DFT results

Task: estimate the r2SCAN+rVV10 result for NbPt2Se3 (space group P21/m).
Answer: mean Bader effective charge QB of Pt -0.30 e, mean Bader effective charge QB of Nb 1.63 e and mean Bader effective charge QB of Se -0.34 e

Task: estimate the r2SCAN result for IrPdZnGa (space group #216).
Answer: mean Bader effective charge QB of Ir -0.96 e, mean Bader effective charge QB of Pd -0.38 e, mean Bader effective charge QB of Zn 0.59 e and mean Bader effective charge QB of Ga 0.75 e

Task: estimate the r2SCAN result for Na2Cu(AsO4)(CO3) (space group #11).
Answer: mean Bader effective charge QB of Na 0.90 e, mean Bader effective charge QB of Cu 1.46 e, mean Bader effective charge QB of C 2.40 e, mean Bader effective charge QB of As 2.82 e and mean Bader effective charge QB of O -1.21 e

Task: estimate the r2SCAN result for Ag2V3PoS6 (space group #189).
Answer: mean Bader effective charge QB of Ag 0.30 e, mean Bader effective charge QB of V 1.46 e, mean Bader effective charge QB of Po 0.27 e and mean Bader effective charge QB of S -0.87 e

Task: estimate the r2SCAN result for RaPbZrTiO6 (space group #99).
Answer: mean Bader effective charge QB of Ra 1.63 e, mean Bader effective charge QB of Pb 1.38 e, mean Bader effective charge QB of Zr 2.60 e, mean Bader effective charge QB of Ti 2.31 e and mean Bader effective charge QB of O -1.32 e

Q: What does r2SCAN give for Rh3Au2In8 (space group #65)?
A: The mean Bader effective charge QB of Rh is -0.83 e, the mean Bader effective charge QB of Au is -1.05 e and the mean Bader effective charge QB of In is 0.58 e.

Q: What does r2SCAN+rVV10 give for Y4Te3 (space group #220)?
A: The mean Bader effective charge QB of Y is 1.33 e and the mean Bader effective charge QB of Te is -1.78 e.

Q: What does r2SCAN give for ZrAuSb2 (space group #38)?
A: The mean Bader effective charge QB of Zr is 1.54 e, the mean Bader effective charge QB of Au is -0.82 e and the mean Bader effective charge QB of Sb is -0.36 e.

Q: What does r2SCAN give for MgIn2Ge (space group #123)?
A: The mean Bader effective charge QB of Mg is 1.52 e, the mean Bader effective charge QB of In is -0.29 e and the mean Bader effective charge QB of Ge is -0.94 e.

Task: estimate the r2SCAN result for Ca8Ag2Au (space group #12).
Answer: mean Bader effective charge QB of Ca 0.93 e, mean Bader effective charge QB of Ag -2.59 e and mean Bader effective charge QB of Au -2.27 e

Task: estimate the r2SCAN+rVV10 result for Y6AlTe5 (space group #12).
Answer: mean Bader effective charge QB of Y 1.61 e, mean Bader effective charge QB of Al -2.12 e and mean Bader effective charge QB of Te -1.51 e

Q: What does r2SCAN give for CaPd2AsP (space group #107)?
A: The mean Bader effective charge QB of Ca is 1.44 e, the mean Bader effective charge QB of Pd is -0.28 e, the mean Bader effective charge QB of As is -0.43 e and the mean Bader effective charge QB of P is -0.44 e.

Task: estimate the r2SCAN result for Fe2ZnGa (space group P4/mmm).
Answer: mean Bader effective charge QB of Fe 0.11 e, mean Bader effective charge QB of Zn -0.08 e and mean Bader effective charge QB of Ga -0.13 e

Task: estimate the r2SCAN result for Sc2Zn2Sn (space group #127).
Answer: mean Bader effective charge QB of Sc 1.48 e, mean Bader effective charge QB of Zn -1.03 e and mean Bader effective charge QB of Sn -0.89 e

Q: What does r2SCAN give for Ag2PdF8 (space group #14)?
A: The mean Bader effective charge QB of Ag is 1.32 e, the mean Bader effective charge QB of Pd is 1.90 e and the mean Bader effective charge QB of F is -0.57 e.

Task: estimate the r2SCAN+rVV10 result for Rb2Pb2USe6 (space group #12).
Answer: mean Bader effective charge QB of Rb 0.81 e, mean Bader effective charge QB of Pb 0.97 e, mean Bader effective charge QB of U 1.99 e and mean Bader effective charge QB of Se -0.92 e

Task: estimate the r2SCAN result for Mg4Cu2Zn3 (space group #12).
Answer: mean Bader effective charge QB of Mg 1.47 e, mean Bader effective charge QB of Cu -1.54 e and mean Bader effective charge QB of Zn -0.94 e

Task: estimate the r2SCAN+U result for MgNiPt2O6 (space group #65).
Answer: mean Bader effective charge QB of Mg 1.77 e, mean Bader effective charge QB of Ni 1.08 e, mean Bader effective charge QB of Pt 1.62 e and mean Bader effective charge QB of O -1.02 e

Q: What does r2SCAN give for Y2ZnGe2 (space group #12)?
A: The mean Bader effective charge QB of Y is 1.53 e, the mean Bader effective charge QB of Zn is -0.23 e and the mean Bader effective charge QB of Ge is -1.42 e.

Task: estimate the r2SCAN result for Sr3MgGeN4 (space group #52).
Answer: mean Bader effective charge QB of Sr 1.46 e, mean Bader effective charge QB of Mg 1.66 e, mean Bader effective charge QB of Ge 1.75 e and mean Bader effective charge QB of N -1.95 e

Q: What does r2SCAN+rVV10 give for Cs3AgMg2Br8 (space group P-3m1)?
A: The mean Bader effective charge QB of Cs is 0.86 e, the mean Bader effective charge QB of Ag is 0.56 e, the mean Bader effective charge QB of Mg is 1.69 e and the mean Bader effective charge QB of Br is -0.82 e.

Q: What does r2SCAN give for Ta6GaAl (space group #148)?
A: The mean Bader effective charge QB of Ta is 0.10 e, the mean Bader effective charge QB of Ga is -0.87 e and the mean Bader effective charge QB of Al is 0.29 e.

Task: estimate the r2SCAN result for FeNiPt2 (space group P4/mmm).
Answer: mean Bader effective charge QB of Fe 0.93 e, mean Bader effective charge QB of Ni 0.31 e and mean Bader effective charge QB of Pt -0.62 e

Q: What does r2SCAN+rVV10 give for CsCuNpS3 (space group #63)?
A: The mean Bader effective charge QB of Cs is 0.82 e, the mean Bader effective charge QB of Cu is 0.46 e, the mean Bader effective charge QB of Np is 1.99 e and the mean Bader effective charge QB of S is -1.09 e.